{"compound": "TaC", "system": "(001) film, about 11 Å thick", "method": "PBE+SOC", "E_vac − EF [eV]": 3.60}